Calculated properties

## PbPdF4 (I4/mcm)
BSE on r2SCAN results
linear dichroism of the F K edge: 0.77 Mb
depth of the F K edge's first peak under the conduction band by the Bethe-Salpeter equation: 2.6 eV

## HgF (dimercury difluoride) (I4/mmm, No. 139)
BSE on r2SCAN results
linear dichroism of the F K edge: 1.36 Mb
depth of the F K edge's first peak under the conduction band by the Bethe-Salpeter equation: -0.8 eV

## SbF3 (Swarts reagent) (Ama2, No. 40)
BSE on r2SCAN results
linear dichroism of the F K edge: 2.05 Mb
depth of the F K edge's first peak under the conduction band by the Bethe-Salpeter equation: 2.7 eV

## lithium tin fluoride (LiSnF3) (P2_1/c, No. 14)
BSE on r2SCAN results
linear dichroism of the F K edge: 2.28 Mb
depth of the F K edge's first peak under the conduction band by the Bethe-Salpeter equation: 2.1 eV